Simulation summary

We ran DFT-r2SCAN on O$_{22}$Sn$_8$Zr$_3$ (C2/m, #12) and found that its magnetic moment per atom is 0.00 μB/atom.
When Al$_3$Ca$_4$Si$_3$ (P$\bar{3}$m1, #164) is calculated with DFT-r2SCAN, the magnetic moment per atom is 0.00 μB/atom.